DFT results

Crystal, Symmetry, Case, Theory, Remark, E_form [eV]
CaPbF4, R-3m, "neutral F vacancy (next to 1 Ca, 6 F and 3 Pb), under -1% of biaxial strain in the (0001) plane ({111} on the underlying cubic axes), 24-atom cell, from the pure elements", SevenNet-l3i5 (machine-learned potential), -, 4.82
CoNiSi4, R-3m, "neutral Co vacancy, 24-atom cell, from the pure elements", DFT (PBEsol), -, 3.14
ordered Sn0.5Si0.5C, P3m1, "neutral Si vacancy (V_Si) (site 1 of 3), 36-atom cell, from the pure elements", SevenNet-0 (machine-learned potential), -, 7.19
Al5GaN6, P31m, "neutral Ga-on-Al antisite (Ga_Al) (site 1 of 2), 36-atom cell, from the pure elements", DFT (r2SCAN), doubtful: it includes the strain energy of another functional's geometry, 2.03
RbZn4As3, P4/mmm, "neutral Zn-on-As antisite (Zn_As) (4-fold site), 32-atom cell, from the pure elements", PBEsol+D3(BJ), doubtful: it includes the strain energy of another functional's geometry, 2.63
rutile-type IrO2, -, "neutral O vacancy (V_O), 24-atom cell, O-rich", SevenNet-l3i5 (machine-learned potential), -, 3.61
KBa4Sb3O, I4/mcm, "neutral Ba self-interstitial (Ba_i), 36-atom cell, from the pure elements", MACE-MPA-0 (machine-learned potential), -, 1.36
Hf2Si2PI, P4mm, "neutral Hf vacancy (V_Hf) (next to 4 I and 4 Si), 24-atom cell, from the pure elements", DFT (LDA), doubtful: it includes the strain energy of another functional's geometry, 2.10
RbAgF3, Pm-3m, "neutral Ag vacancy (V_Ag), 35-atom cell, from the pure elements", r²SCAN+SOC, doubtful: it includes the strain energy of another functional's geometry, 2.08
ordered GaAs0.25Sb0.75, Amm2, "neutral As-on-Sb antisite (As_Sb) (site 2 of 2), 32-atom cell, from the pure elements", revTPSS, doubtful: it includes the strain energy of another functional's geometry, -0.18
Hg, P6/mmm, "neutral single vacancy (V_Hg) (11-fold site), 27-atom cell, from the pure elements", MACE-MPA-0 (machine-learned potential), -, 0.02
ZrSnS3Se, P3m1, "neutral Se vacancy, 24-atom cell, from the pure elements", PBE+D3(BJ), -, 3.41
beta-BaZn2As2, I4/mmm, "neutral Zn vacancy, 25-atom cell, from the pure elements", DFT (PBEsol), -, 1.34
AlBN2, P3m1, "neutral B-on-Al antisite, 36-atom cell, from the pure elements", DFT (PBEsol), -, -0.04
Mg2GeSiN4, Pc, "neutral Mg-on-Ge antisite, 32-atom cell, from the pure elements", DFT (PBE), -, 2.94
Ta4Co2N, Fd-3m, "neutral H interstitial (H_i), 28-atom cell, from the pure elements", SevenNet-0 (machine-learned potential), -, -0.56